Ga₂B₄As₃Sb₃ (space group P3m1, trigonal) | r²SCAN | unit cell dimension a: 3.758 Å | c lattice constant: 18.56 Å
cubic In₂O₃, tellurium dopant on an indium site (site 1 of 2), substitution level 1/16 | r²SCAN | unit cell dimension a: 10.22 Å | average nearest-neighbor distance at the 6-coordinate dopant site: 2.197 Å | relative change in mean atomic volume: 1.769 %
TiPtAuCu (space group I-4m2, tetragonal) | r²SCAN | unit cell dimension a: 3.928 Å | c lattice constant: 7.667 Å
Zr₂TiO₄ (space group Fmmm, orthorhombic) | r²SCAN | unit cell dimension a: 6.177 Å | cell parameter along the b axis: 6.207 Å | c lattice constant: 8.580 Å | volumetric mass density: 5.943 g/cm³ | mean nearest-neighbour (NN) spacing: 2.158 Å | average distance from Ti to its 6 nearest neighbors: 2.184 Å
Sr₂CoPdN (space group P4/mmm, tetragonal), potassium dopant on a strontium site, substitution level 1/12 | r²SCAN | unit cell dimension a: 5.411 Å | c lattice constant: 3.471 Å | average nearest-neighbor distance at the 2-coordinate dopant site: 2.792 Å | relative change in mean atomic volume: 0.820 %
Sc₂ZrPd₃ (space group P4/mmm, tetragonal) | r²SCAN | unit cell dimension a: 3.252 Å | c lattice constant: 10.21 Å | volumetric mass density: 7.691 g/cm³ | mean nearest-neighbour (NN) spacing: 2.838 Å | minimum distance between any two atoms: 2.814 Å
ordered Rb₀.₅Li₀.₅HCl₂ (space group I222, orthorhombic) | GGA-PBEsol | unit cell dimension a: 5.655 Å | cell parameter along the b axis: 7.548 Å | c lattice constant: 8.362 Å | volumetric mass density: 2.198 g/cm³ | mean nearest-neighbour (NN) spacing: 1.887 Å | average distance from Cl to the nearest atom: 1.564 Å
B2 RhIn, zirconium dopant on an indium site, doped with 6.25% zirconium | r²SCAN | unit cell dimension a: 3.208 Å | average nearest-neighbor distance at the 8-coordinate dopant site: 2.775 Å | relative change in mean atomic volume: 0.356 %